First-principles data

Calculations on Ru5Ni (P-6m2) (pressure: 20 GPa) with r²SCAN-L yield a volume of 13 Å³/atom. Calculations on AgCu2VSe4 (P-42m) with DFT (r2SCAN) yield a volume of 24 Å³/atom. Calculations on Ga4BP4Sb (R3m) (pressure: 12 GPa) with DFT (LDA) yield a volume of 17 Å³/atom. With DFT (r2SCAN), we obtain for iron monosilicide (FeSi) (R-3m) a volume of 10 Å³/atom.